{"formula": "Ta4Co7Cu", "sg": "C2/m", "case": "-1% biaxial strain in the (100) plane", "xc": "EAM (force field)", "V/N [Å³ per atom]": 12.9}
{"formula": "hexagonal Li8GeO6", "sg": "P6_3cm", "xc": "LDA", "elastic modulus C33 [GPa]": 158.3, "elastic modulus C44 [GPa]": 64.47, "VRH Poisson's ratio": 0.229, "aggregate compressional wave velocity VP [km/s]": 7.644, "polycrystalline shear wave velocity [km/s]": 4.530, "Debye characteristic temperature from elastic data [K]": 723.6}
{"formula": "monoclinic CoAs2", "xc": "PBE", "remark": "doubtful: the gap is so narrow that the bands may be crossed or inverted", "calculated E_gap [eV]": 0.10, "lab value": "band gap = 0.35 eV (thermal gap, approximate)"}
{"formula": "rhombohedral Pb3Sn3WO12", "sg": "R3", "xc": "HSE06@PBE", "calculated lowest direct band-gap energy E_dir [eV]": 3.602}